Calculated properties

formula, functional, remark, result
H interstitial in amorphous InGaZnO4 (cooling rate 270 K/ps), HISS, "a learned potential made the glass; not checked against measurements; some of its traps are shallow in r2SCAN, and may ionise in a larger cell", "standard deviation over sites of the transition level (+1/-1, after any downhill hop at each charge) 0.25 eV"
H at an interstitial site in amorphous In-Ga-Zn oxide (In:Ga:Zn = 1:3:2 at. ratio), HISS, "a learned potential made the glass; not checked against measurements; some of its traps are shallow in r2SCAN, and may ionise in a larger cell", standard deviation over sites of the transition level (+1/-1) 0.19 eV
H at an interstitial site in amorphous In-La oxide (In:La = 5:1 at. ratio), hybrid DFT (HSE06), a learned potential made the glass; not checked against measurements; the RPA puts such levels lower in energy, "standard deviation over sites of the transition level (+1/-1, counting only the hydride at -1) 0.29 eV"
an O vacancy in amorphous In-Sn oxide (In:Sn = 5:1), hybrid DFT (HSE06), "a learned potential made the glass; not checked against measurements; the RPA puts such levels lower in energy; some of its traps are shallow in r2SCAN, and may ionise in a larger cell; leaves out sites that trap nothing; at some sites another trap is over 1 eV lower", "standard deviation over sites of the transition level (+2/0) 0.46 eV; standard deviation over sites of the transition level (+2/0, after any downhill hop at each charge) 0.39 eV; standard deviation over sites of the transition level (+2/0, with both charges kept at one site) 0.52 eV"